1. BiCdMgLi₂Sb [Pmm2], +3.6% shear strain between [001] and [100]: PBEsol lowest optical phonon at the zone centre (negative if imaginary) 44.76 cm⁻¹
2. SnHg₂SiP₄ [I4̄]: PET-OMat-S (machine-learned potential) lowest optical phonon at the zone centre (negative if imaginary) 36.71 cm⁻¹, mean lattice thermal conductivity at 300 K 1.766 W/(m K), lattice thermal conductivity across the c axis at 300 K 1.833 W/(m K), lattice thermal conductivity along the c axis at 300 K 1.633 W/(m K), mean lattice thermal conductivity at 300 K with a single isotope of each element 1.784 W/(m K)
3. NiRuMoW [Pmm2]: PBEsol lowest optical phonon at the zone centre (negative if imaginary) 76.87 cm⁻¹, electron-phonon coupling constant λ 0.821, electrons' mean free path at 300 K 2.971 nm
4. ZnSrGeS₄ [I4̄]: PET-OMat-S+D3(BJ) (machine-learned potential) lowest optical phonon at the zone centre (negative if imaginary) 82.47 cm⁻¹
5. CaInAlGe2 [P3m1], on the lattice of SrInAlGe2: MACE-MPA-0 (machine-learned potential) lowest optical phonon at the zone centre (negative if imaginary) 56.23 cm⁻¹
6. hexagonal La2O3 [P-3m1], -3% uniaxial strain along [11-20]: r2SCAN lowest optical phonon at the zone centre (negative if imaginary) 100.6 cm⁻¹, mean electronic relative permittivity 4.439, long-wavelength refractive index (mean over directions) 2.107; vs measured: unstrained La2O3 (P-3m1): electronic permittivity 4 (from refractive index squared), refractive index 2.03 (at 589 nm)
7. PtZn2Cu [Cmmm]: PET-OMat-S (machine-learned potential) lowest optical phonon at the zone centre (negative if imaginary) 71.40 cm⁻¹
8. MgCd4SSe4 [R3m], on the lattice of MgZn4SSe4: r2SCAN lowest optical phonon at the zone centre (negative if imaginary) -30.54 cm⁻¹
9. In₂Pt₃Zr₂ [R3̄m]: PBEsol lowest optical phonon at the zone centre (negative if imaginary) 41.31 cm⁻¹
10. Sr₄GeSe₅ [I4], on the lattice of Ca4GeSe5: HSE06 lowest optical phonon at the zone centre (negative if imaginary) 67.33 cm⁻¹
11. In₃AgAs₂S₂ [P4̄m2]: r2SCAN lowest optical phonon at the zone centre (negative if imaginary) 32.85 cm⁻¹
12. TiTe₂ [P6₃mc], +3% biaxial strain in the (0001) plane: rVV10 lowest optical phonon at the zone centre (negative if imaginary) 18.83 cm⁻¹
13. CdZn2Se3 [P3m1], at 1.5 GPa: Stillinger-Weber (force field) lowest optical phonon at the zone centre (negative if imaginary) 60.16 cm⁻¹
14. 2H-WSe₂ [P6₃/mmc], +6.75% shear strain between [1-100] and [11-20]: GFN1-xTB (tight binding) lowest optical phonon at the zone centre (negative if imaginary) 21.52 cm⁻¹
15. AlTiIrNb [F4̄3m]: PET-OMat-S (machine-learned potential) (remark: not the ground state) lowest optical phonon at the zone centre (negative if imaginary) 130.4 cm⁻¹
16. TiNb2Al9 [Fmmm], at 10 GPa: r2SCAN lowest optical phonon at the zone centre (negative if imaginary) 140.2 cm⁻¹